DFT results

Task: estimate the r2SCAN result for P impurity at the bcc Mo Σ7 (321)[-111] symmetric tilt GB (1 solute atom per 0.93 nm²) (remark: this method missed its lab check).
Answer: segregation energy from a substitutional site in bulk Mo (negative if bound) (most stable site) -1.67 eV